Calculated properties

r²SCAN+rVV10 run on F8 O2 Sb1 Tc1 (P2_1/c) finished: mean Bader basin volume (Tc) = 8.9 Å³, mean Bader basin volume (Sb) = 8.2 Å³, mean Bader basin volume (O) = 15.3 Å³, mean Bader basin volume (F) = 14.6 Å³
r2SCAN run on Y5Pd2Te (I4/mcm) finished: mean Bader basin volume (Y) = 19.2 Å³, mean Bader basin volume (Pd) = 33.5 Å³, mean Bader basin volume (Te) = 41.3 Å³
r2SCAN run on CsPaOsO6 (cesium protactinium osmium oxide) (Imma) finished: mean Bader basin volume (Cs) = 38.6 Å³, mean Bader basin volume (Pa) = 15.9 Å³, mean Bader basin volume (Os) = 9.9 Å³, mean Bader basin volume (O) = 15.3 Å³
r2SCAN run on Sr2Ni3Ge2 (Pmma) finished: mean Bader basin volume (Sr) = 20.2 Å³, mean Bader basin volume (Ni) = 15.7 Å³, mean Bader basin volume (Ge) = 25.0 Å³
r2SCAN run on Mn5Rh6As (manganese rhodium arsenide) (Immm) finished: mean Bader basin volume (Mn) = 10.4 Å³, mean Bader basin volume (Rh) = 16.9 Å³, mean Bader basin volume (As) = 14.0 Å³
r2SCAN run on Ba-Pd-Zn-Ga compound Ba2Pd4Zn3Ga (P-4m2) finished: mean Bader basin volume (Ba) = 25.1 Å³, mean Bader basin volume (Pd) = 23.4 Å³, mean Bader basin volume (Zn) = 16.3 Å³, mean Bader basin volume (Ga) = 17.6 Å³
r2SCAN run on VPtGe (vanadium platinum germanide) (P2_1/m) finished: mean Bader basin volume (V) = 10.6 Å³, mean Bader basin volume (Pt) = 19.6 Å³, mean Bader basin volume (Ge) = 14.2 Å³
r2SCAN run on Ti-Pd compound Ti3Pd4 (R-3) finished: mean Bader basin volume (Ti) = 10.0 Å³, mean Bader basin volume (Pd) = 19.7 Å³
r²SCAN+rVV10 run on C6H7ClN2O2 (P-1) finished: mean Bader basin volume (C) = 8.8 Å³, mean Bader basin volume (H) = 4.1 Å³, mean Bader basin volume (O) = 18.5 Å³, mean Bader basin volume (N) = 14.1 Å³, mean Bader basin volume (Cl) = 33.7 Å³
r2SCAN run on Ca-La-In compound CaLaIn2 (P4/mmm) finished: mean Bader basin volume (Ca) = 15.4 Å³, mean Bader basin volume (La) = 26.6 Å³, mean Bader basin volume (In) = 38.2 Å³
r²SCAN+U run on F6 Ge1 Ti1 (Fm-3m) finished: mean Bader basin volume (Ti) = 6.5 Å³, mean Bader basin volume (Ge) = 14.2 Å³, mean Bader basin volume (F) = 16.4 Å³
r2SCAN run on Ba1 O6 Te1 V1 (P-31c) finished: mean Bader basin volume (Ba) = 25.7 Å³, mean Bader basin volume (V) = 6.9 Å³, mean Bader basin volume (Te) = 8.9 Å³, mean Bader basin volume (O) = 15.4 Å³
r2SCAN run on Y-Pd-Al compound Y3Pd3Al8 (Immm) finished: mean Bader basin volume (Y) = 16.1 Å³, mean Bader basin volume (Pd) = 26.8 Å³, mean Bader basin volume (Al) = 16.5 Å³
r2SCAN run on Co-Ni-Pd compound CoNi5Pd2 (Immm) finished: mean Bader basin volume (Co) = 10.4 Å³, mean Bader basin volume (Ni) = 11.0 Å³, mean Bader basin volume (Pd) = 15.0 Å³
r²SCAN+rVV10 run on As3 La4 Sb1 (Pmmm) finished: mean Bader basin volume (La) = 23.4 Å³, mean Bader basin volume (Sb) = 41.9 Å³, mean Bader basin volume (As) = 36.9 Å³
r²SCAN+rVV10 run on I7 La3 Po1 (P3m1) finished: mean Bader basin volume (La) = 23.5 Å³, mean Bader basin volume (Po) = 54.8 Å³, mean Bader basin volume (I) = 53.9 Å³